Crystal, Symmetry, Case, Method, Remark, Energy of substitution [eV]
Hf2ZrTiN4, R-3m, "W substituting for Hf, 1 in 8", PET-OMat-S (machine-learned potential), -, 3.6
ordered Ga0.4Al0.6P0.6Sb0.4, Cm, "Zn substitutional on Ga (Zn_Ga) (site 1 of 2), 1 in every 6 substituted", SevenNet-0+D3(BJ) (machine-learned potential), -, 0.1
phi-AgIn2, -, "Nb substitutional on In (Nb_In), 1 in every 16 substituted", MACE-MPA-0 (machine-learned potential), -, 1.4
15R-carborundum, -, "Sn substitutional on Si (Sn_Si) (site 3 of 5), 1 in every 20 substituted", DFT-r2SCAN, doubtful, 3.2
BaSSe2, P-42_1m, "K substitutional on Ba (K_Ba), 1 in every 8 substituted", DFT (LDA), doubtful: it includes the strain energy of another functional's geometry, 2.9
CdYb, Pm-3m, "Sn substitutional on Cd (Sn_Cd), 1 in every 16 substituted", r2SCAN-L, doubtful: it includes the strain energy of another functional's geometry, -0.8
Ge2N2O, Cm, "Ag substitutional on Ge (Ag_Ge), 1 in every 12 substituted", DFT-PBEsol, doubtful: it relaxed to a cell whose proportions differ from the given one's by over 8%, 7.1
CoTa2, I4/mcm, "Bi substitutional on Ta (Bi_Ta), 1 in every 16 substituted", DFT-PBEsol, -, 1.7
Cu6GeSe8Ti, I-4m2, "Te substitutional on Se (Te_Se) (next to 3 Cu and 1 Ti), 1 in every 16 substituted", DFT-HSE06, doubtful: it includes the strain energy of another functional's geometry, 0.5
HfO2, Pca21, "W substituting for Hf, 1 in 8", DFT-PBEsol, -, 6.2
Sr2CuO3 (distrontium copper trioxide), Immm, "Bi substitutional on Cu (Bi_Cu), 1 in every 5 substituted", PET-MAD-S 1.6 (machine-learned potential), -, 1.3
zinc aluminate spinel, -, "Pd substitutional on Al (Pd_Al), 1 in every 8 substituted", DFT-PBEsol, -, 7.5
rock-salt InP, Fm-3m, "Ca substituting for In, 1 in 16", DFT (LDA), doubtful: it includes the strain energy of another functional's geometry, -1.9
AlCu11, P-62m, "Pd substitutional on Cu (Pd_Cu) (site 4 of 4), 1 in every 33 substituted", r2SCAN+SOC, doubtful: it includes the strain energy of another functional's geometry, -0.3
ordered Cd0.5Hg0.5Se0.5Te0.5, P-4m2, "I substitutional on Te (I_Te) (next to 4 Hg), 1 in every 8 substituted", PBEsol+D3(BJ), -, -0.3
NbTe4 (niobium tetratelluride), C2/c, "Hf substitutional on Nb (Hf_Nb), 1 in every 6 substituted", MACE-MPA-0 (machine-learned potential), -, -0.8
Sc3Se2, Pnma, "W substituting for Sc (site 2 of 3), 1 in 24", DFT-HSE06, doubtful: it includes the strain energy of another functional's geometry, 3.4
LiO8W2Yb, P2/c, "Br substitutional on O (Br_O) (site 1 of 4), 1 in every 32 substituted", DFT-r2SCAN, doubtful: it includes the strain energy of another functional's geometry, 5.5
L12 Fe3Ga, -, "Cr substitutional on Ga (Cr_Ga), 1 in every 8 substituted", DFT-r2SCAN, doubtful, 1.4
ordered In0.125Ga0.25Al0.625As, Cm, "Tl substitutional on Al (Tl_Al) (site 1 of 5), 1 in every 10 substituted", DFT-r2SCAN, -, 1.6
Be2CsI5, C2, "S substitutional on I (S_I) (site 1 of 3), 1 in every 20 substituted", DFT-r2SCAN, -, 1.3
IrO2, Pa-3, "As substituting for Ir, 1 in 16", OFR2, doubtful: it includes the strain energy of another functional's geometry, 0.1
ordered In0.2Ga0.2Al0.6N, Cm, "Si substitutional on Al (Si_Al) (site 2 of 3), 1 in every 9 substituted", DFT-PBEsol, -, 1.6
Mg2O6ScW, R3, "Li substitutional on Mg (Li_Mg) (site 2 of 2), 1 in every 8 substituted", DFT-r2SCAN, -, -0.2